| formula | symmetry | system | method | remark | result |
|---|---|---|---|---|---|
| zinc-blende CdTe | F-43m | on the lattice of HgTe | DFT (PBE) | - | mean distance to the nearest neighbour 2.887 Å; mean distance from the Cd site to its 4 nearest neighbours 2.887 Å |
| ZrCrN2 | P-3m1 | - | MACE-MPA-0 (machine-learned potential) | not the ground state | elastic constant C44 79.00 GPa |